Computed values

Q: What does r2SCAN + Boltzmann transport with a constant mean free path give for AuCu3-type LaPb₃ (r2SCAN structure) (remark: not checked against measurements)?
A: The transverse Lorentz-force magnetoresistance Δρ/ρ (mean over three axes, B × MFP = 100 T nm) is 2.9 %, the transverse Lorentz-force magnetoresistance Δρ/ρ (mean over three axes, B × MFP = 1000 T nm) is 55 %, the relative resistivity change from orbital motion in a longitudinal magnetic field, averaged over three axes at Bℓ = 100 T nm is 1.9 % and the relative resistivity change from orbital motion in a longitudinal magnetic field, averaged over three axes at Bℓ = 1000 T nm is 30 %.

Q: What does RPBE on r2SCAN geometries give for Y on Rh's site at the intrinsic stacking fault on (111) in Rh [Fm-3m] (remark: not checked against measurements)?
A: The E_seg at the site nearest the fault plane, negative for binding is -0.207 eV.

Q: What does HSE06 on r2SCAN+rVV10 geometries give for (Mg, Zr)-codoped w-GaN with Mg on 12.5% and Zr on 12.5% of cation sites (stress-free, one quasi-random Ga36Mg6Zr6N48 cell, lowest unconstrained path found for polarization reversal in 48 formula units)?
A: The calculated E_g (at the transition state) is 2.7 eV.

Q: What does r²SCAN give for an unsupported 0.73-nm-thick nanosheet with (100) faces, made of PtAl [P2₁3] (6 atomic layers, both faces Al/Pt-terminated and cut 0.92 Å above the next Al/Pt layer, 300 K, current along the more conductive in-plane <100> axis) (remark: not checked against measurements)?
A: The ballistic conductance divided by width (G_b/W) is 4.47 G₀/nm, the specific ballistic conductance G_b/A is 0.473 ×10¹⁵ S/m², the ballistic conductance per unit area relative to bulk is 2.34 and the σ/σ_bulk (same constant τ) is 2.11.

Task: estimate the r2SCAN+rVV10 result for NH2 adsorbed on amorphous SiO2 with 2.1 OSiMe3 and 2.1 OH per nm² (coverage 0.69 per nm², intact) (remark: distant slab atoms move, so it may depend on the cell's size; one small patch, and a learned potential made the glass; the surface is metastable, as it has a lower form; at best metastable, as a reacted form is lower in r2SCAN+rVV10).
Answer: adsorbate charge state from Bader charge analysis (net charge, electron gain negative) 0.03 e, vacuum level shift upon adsorption -0.20 eV and absolute value of the Hirshfeld magnetic moment on the adsorbate 0.93 Bohr magnetons

Task: estimate the rev-vdW-DF2 result for the Al-terminated Al₃Ti(110) surface with one Al atom at 4.0 Å depth replaced by Ru (remark: this method missed its lab check on pure metals).
Answer: E_f(Ru_Al) with respect to solid Ru and Al 0.81 eV

Task: estimate the LAK on r2SCAN geometries result for an In atom (bonded to 6 O; to 5 O without the defect; 3.58 Å from the defect) at an O vacancy holding two H (charge 0; as two H on metals; the missing O was bonded to 2 In, 1 Ga and 1 Zn; nearest metals In at 1.8 Å, Ga at 2.1 Å, Zn at 2.4 Å, In at 2.4 Å and In at 3.4 Å) in a-In–Ga–Zn–O with cation ratio In:Ga:Zn = 2:3:1 (remark: such values missed their lab check, which had only other elements; a learned potential made the glass).
Answer: ¹¹⁵In quadrupolar coupling constant C_Q 298 MHz

Q: What does r2SCAN-D4/SMD//B3LYP-D4 give for the aqueous reaction CH3C(O)OOH + H16Si10 (SMILES [SiH2]1[SiH]2[SiH2][SiH]3[SiH2][SiH]1[SiH2][SiH]([SiH2]2)[SiH2]3) → CH3COOH + H16OSi10 (SMILES O1[SiH2][SiH]2[SiH2][SiH]3[SiH2][SiH]1[SiH2][SiH]([SiH2]2)[SiH2]3) (undissociated molecules at 1 mol/L in pure water, no explicit solvent) (remark: checked against only a few measurements)?
A: The ΔG_rxn at 25 °C is -446.8 kJ/mol.